Simulation summary

Compound; Space group; Case; Method; Remark; Result
amorphous In-Ga-Zn oxide (In:Ga:Zn = 1:3:2); -; "Ga atom (bonded to 4 O; 3.87 Å from the defect) at an O vacancy holding two H (charge 0; as two H on metals; the missing O was bonded to 2 In and 1 Ga; nearest metals In at 1.8 Å, Ga at 1.8 Å, In at 2.3 Å, Ga at 3.1 Å and Ga at 3.2 Å)"; HSE06 on r2SCAN geometries; "such values missed their lab check; a learned potential made the glass; the sign means little, as η is near 1"; nuclear quadrupole coupling constant C_Q of ⁷¹Ga -19.9 MHz
isolated Cd⁰–I⁰ atom pair; -; lowest state found, referenced to the free atoms; scalar-relativistic LDA; not checked against measurements; "interaction potential at an internuclear distance of 2.4 Å -1.380 eV; interaction potential at an internuclear distance of 2.6 Å -1.666 eV"
bare Mo(110); -; "reaction Si(nBu)(OH)3 → C4H11O3Si* + H* (by O-H scission; Si(nBu)(OH)3 = butyltrihydroxysilane), 1.12 nm² cell"; rev-vdW-DF2//r2SCAN+rVV10; r2SCAN+rVV10 missed its lab check on barriers; "activation energy from the adsorbed state 0.44 eV; TS energy relative to separated reactants -1.30 eV"
the Σ7 (111) twist grain boundary in fcc Ag; -; -; r2SCAN + Landauer transport; this method missed its lab check; "areal resistance 0.0883 fΩ m²; mean electron reflectivity 7.10 %; G/A (Landauer) 0.8043 ×10¹⁵ S/m²"
alpha-cristobalite SiO₂ (101) surface carrying 4.9 × 10¹⁴ single silanols/cm²; -; band of the O-H stretch of OH bonded to Si (3 modes per cell) at the reacting site after the step Hf-O-H* + ZrCl4 → Hf-O-ZrCl3* + HCl (earlier: HfCl4 binds at O-H and loses Cl as HCl, then H2O replaces the grafted group's Cl with OH, releasing HCl (three times)), cell area 1.6 nm²; DFT-PBEsol; "not checked against measurements; the product may have lower forms"; infrared band strength per cell for out-of-plane polarisation 22 km/mol
beta-Si3N4; P63/m; interstitial Al, charge +3, no free-carrier scattering, 1e20 defects/cm³, averaged over directions; HSE06 (partly with r2SCAN force constants) + T-matrix and Boltzmann transport; "the same calculation in r2SCAN missed its lab check on dopants that give free carriers; the defect's scattering is probably a little low; this method makes the pure crystal's conductivity far too high"; "lattice thermal conductivity (LTC) at T = 200 K 168 W/m·K; lattice thermal conductivity (LTC) at T = 400 K 87.0 W/m·K; lattice thermal conductivity (LTC) at T = 600 K 59.3 W/m·K"
clean Si(001)-2×1; -; band of the P-H stretch of PH2 bonded to Si (2 modes per cell) at the reacting site after the step PH3(g) → PH2* + H* (at the two atoms of one dimer (bare Si and bare C)), 2.4 nm² cell; rev-vdW-DF2; "not checked against measurements; the product may have lower forms"; infrared band strength per cell for out-of-plane polarisation 2.7 km/mol
neutral loss of CO on electron ionization of gaseous Cr(CO)₃ (products: Cr(CO)₂⁺ + CO + 2 e⁻); -; -; r2SCAN-D4//ωB97X-D3(BJ); "not checked against measurements; a ground state's spin is unsure"; 0 K thermochemical threshold energy 7.62 eV
metathesis reaction TiF₄ + AlH(CH₃)₂ → TiHF₃ + Al(CH₃)₂F in the gas phase; -; -; ωB97M-V//ωB97X-D3(BJ); not checked against measurements; "ΔH of reaction at 298 K -5.6 kJ mol⁻¹; molar Gibbs energy change on reaction at 100 °C and a pressure of 1 bar -11.5 kJ mol⁻¹; molar Gibbs energy change on reaction at 200 °C and a pressure of 1 bar -13.1 kJ mol⁻¹; molar Gibbs energy change on reaction at 300 °C and a pressure of 1 bar -14.6 kJ mol⁻¹; molar Gibbs energy change on reaction at 400 °C and a pressure of 1 bar -16.1 kJ mol⁻¹"
bare TiN(100) surface; -; "Cl atom (bonded to Hf, and to Ti of the surface; one of 4 alike) of intact adsorbed HfCl4, surface coverage 0.86 nm⁻²"; r2SCAN ΔSCF on r2SCAN+rVV10 geometries; its lab check passed, but had no case like this; Cl 2p3/2 core-level binding energy relative to E_F (calibrated against one experimental peak) 199.68 eV
HNEt2 adsorbed on a free monolayer of MoS2; -; molecular adsorption, coverage 0.72 nm⁻²; r2SCAN+rVV10; not checked against measurements; E_ads (negative for stable adsorption) -0.45 eV
4-layer stack of BN in Ab Bc Ab Bc stacking; -; bottom-up stacking notation, uppercase anions, clamped-ion calculation with symmetric dual-gate doping and 300 K carriers; r2SCAN+rVV10; not checked against measurements; "carrier fraction in layer 3 (counted from the bottom) at 1×10¹³ cm⁻² hole doping 0.29; carrier fraction in layer 4 (counted from the bottom) at 1×10¹³ cm⁻² hole doping 0.17; carrier fraction in layer 1 (counted from the bottom) at 0.3×10¹³ cm⁻² hole doping 0.52; carrier fraction in layer 2 (counted from the bottom) at 0.3×10¹³ cm⁻² hole doping 0.08; carrier fraction in layer 3 (counted from the bottom) at 0.3×10¹³ cm⁻² hole doping 0.31; carrier fraction in layer 4 (counted from the bottom) at 0.3×10¹³ cm⁻² hole doping 0.09"